{"formula": "TaSi2", "sg": "P3112", "case": "Na substituting for Si, 1 in 18", "xc": "DFT-PBEsol", "DOS within ~0.4 eV of E_F [states/eV per atom]": 0.300}
{"formula": "Ti2InGa", "sg": "P4/mmm", "case": "W substituting for Ti (W_Ti), substituted fraction x = 1/16", "xc": "DFT (r2SCAN)", "DOS within ~0.4 eV of E_F [states/eV per atom]": 0.630}
{"formula": "ScZrRu2", "sg": "Fm-3m", "xc": "DFT (r2SCAN)", "unit-cell edge length a [angstrom]": 6.454, "volumetric mass density [g/cc]": 8.359, "mean nearest-neighbour distance [angstrom]": 2.795, "minimum distance between any two atoms [angstrom]": 2.795}
{"formula": "Au5CuBi", "sg": "P4/mmm", "xc": "HISS", "DOS within ~0.4 eV of E_F [states/eV per atom]": 0.276}
{"formula": "Li2PbGeS3Se", "sg": "Cm", "xc": "SevenNet-0 (machine-learned potential)", "B_0 [GPa]": 21}
{"formula": "MgCd2Hg2Te5", "sg": "Imm2", "xc": "hybrid DFT (HSE06)", "formation energy from the elements [eV atom⁻¹]": -0.56}
{"formula": "La2Ru2Cd", "sg": "Immm", "xc": "BEEF-vdW", "DOS within ~0.4 eV of E_F [states/eV per atom]": 0.881}
{"formula": "V2Sn2S3Se5", "sg": "Cm", "xc": "rVV10", "total magnetic moment per atom [Bohr magnetons per atom]": 0.06}
{"formula": "Ta2Ru3IrAl2", "sg": "P4mm", "case": "(110) slab, 10.8 Å thick film", "xc": "mBEEF", "DOS within ~0.2 eV of E_F [states/eV per atom]": 0.335}
{"formula": "YPd3AuB", "sg": "P6/mmm", "case": "Lu substituting for Y (Lu_Y) (18-fold site), substituted fraction x = 1/6", "xc": "DFT-PBEsol", "substitutional energy [eV]": 0.19}
{"formula": "HgZn7S8", "sg": "Cm", "case": "neutral interstitial Cu atom (Cu_i), 32-atom host supercell", "xc": "DFT-PBEsol", "theoretical maximum gap around the Fermi energy [eV]": 0.858, "theoretical HOMO-LUMO gap [eV]": 0.000}
{"formula": "YRhAl5", "sg": "P4/mmm", "xc": "DFT (LDA)", "B_0 [GPa]": 106}
{"formula": "TiPt2Al4", "sg": "R-3m", "case": "(10-11) slab, 10.9 Å thick film", "xc": "hybrid DFT (HSE06)", "DOS within ~0.2 eV of E_F [states/eV per atom]": 0.229, "spin polarisation in the vicinity of the Fermi level [%]": -5.50, "highest spin magnetic moment among all atomic sites [μB]": 0.905}
{"formula": "Mg2Au3Bi", "sg": "P4/mmm", "case": "(110) surface, 7.1 Å film", "xc": "r2SCAN+SOC", "WF [eV]": 4.11}
{"formula": "Ca4AgPd3Zn2", "sg": "C2", "xc": "DFT-PBEsol", "atomic volume [A^3/atom]": 21.2}
{"formula": "Fe2Si (diiron silicide)", "sg": "P-3m1", "case": "Ge substituting for Si (Ge_Si), substituted fraction x = 1/12", "xc": "PBEsol+DMFT", "maximum long-time d-shell magnetic moment in the paramagnetic phase [μB]": 2.305, "largest equal-time local magnetic moment of any d shell [μB]": 2.576}
{"formula": "V5B2P", "sg": "I4/mcm", "xc": "vdW-DF-cx", "DOS within ~0.4 eV of E_F [states/eV per atom]": 0.365}
{"formula": "NiAu3", "sg": "P4/mmm", "case": "neutral Au vacancy (V_Au) (12-fold site), Au-rich limit, 32-atom supercell", "xc": "PET-MAD-S 1.6 (machine-learned potential)", "defect formation energy [eV]": 0.57}
{"formula": "In6AsSb5", "sg": "P4mm", "xc": "HSE03", "remark": "doubtful", "DOS within ~0.4 eV of E_F [states/eV per atom]": 0.260}
{"formula": "Pt5Au", "sg": "P4/mmm", "case": "(110) surface, 3.9 Å film", "xc": "DFT-PBEsol", "WF [eV]": 5.79}
{"formula": "Ag5PS4Cl2", "sg": "Cm", "case": "neutral interstitial Ag (Ag_i), 36-atom host supercell", "xc": "DFT (r2SCAN)", "largest host-atom relaxation distance [angstrom]": 0.277}
{"formula": "CsRbZn2P2", "sg": "P-3m1", "case": "Ba substituting for Cs (Ba_Cs), substituted fraction x = 1/4", "xc": "DFT (r2SCAN)", "remark": "doubtful", "net spin magnetization integrated over the cell [μB]": 0.222, "highest spin magnetic moment among all atomic sites [μB]": 0.046}
{"formula": "MgLa2Ge2", "sg": "P4/mbm", "case": "neutral Mg vacancy (V_Mg), pure-element reservoirs, 30-atom supercell", "xc": "hybrid DFT (HSE06)", "remark": "doubtful: it includes the strain energy of another functional's geometry", "defect formation energy [eV]": 1.82}
{"formula": "ScHf2Rh4Zn", "sg": "R-3m", "case": "(10-10) slab, 6.4 Å thick film", "xc": "HSE12s", "remark": "doubtful: it includes the strain energy of another functional's geometry", "E_surf [J m⁻²]": 2.04}
{"formula": "Mg4Sc5Au", "sg": "P4/mmm", "case": "Al substituting for Mg (Al_Mg) (8-fold site), substituted fraction x = 1/16", "xc": "DFT (r2SCAN)", "unit-cell edge length a [angstrom]": 3.532, "cell length c [angstrom]": 17.66, "average distance from the impurity site to the 8 nearest atoms [angstrom]": 3.005, "relative variation of the volume per atom [%]": -1.020}
{"formula": "RbSc5Te2Se6", "sg": "Cm", "xc": "PET-OMat-S (machine-learned potential)", "transverse acoustic velocity v_T in polycrystalline form [km s⁻¹]": 2.056, "Debye temperature from elastic wave velocities [K]": 224.1}
{"formula": "Hf2TiN", "sg": "Immm", "case": "(010) slab, 8.1 Å thick film", "xc": "DFT-PBEsol", "DOS within ~0.2 eV of E_F [states/eV per atom]": 0.792}
{"formula": "WCr4Al", "sg": "F-43m", "case": "Sb substituting for Cr (Sb_Cr), substituted fraction x = 1/16", "xc": "DFT (LDA)", "remark": "doubtful: it includes the strain energy of another functional's geometry", "substitutional energy [eV]": 1.96}
{"formula": "HfNbSn2S8", "case": "neutral Sn vacancy (V_Sn) (site 2 of 2) in a sheet, 36-atom host supercell", "xc": "DFT-PBEsol", "DOS within ~0.4 eV of E_F [states/eV per atom]": 0.265}
{"formula": "Rb2Cu2STe", "sg": "Amm2", "case": "Sb substituting for S (Sb_S), substituted fraction x = 1/6", "xc": "DFT (LDA)", "theoretical maximum gap around the Fermi energy [eV]": 1.074, "theoretical HOMO-LUMO gap [eV]": 0.044}
{"formula": "Ir4Cu", "sg": "I4/m", "xc": "HSEsol", "elastic constant C33 [GPa]": 562.7, "elastic constant C44 [GPa]": 235.0, "Poisson's ratio (Hill)": 0.271}
{"formula": "La2NiTiO6", "sg": "R-3", "case": "(11-20) slab, 11.1 Å thick film", "xc": "DFT-PBEsol", "remark": "not the ground state", "electron affinity (EA) [eV]": 4.23}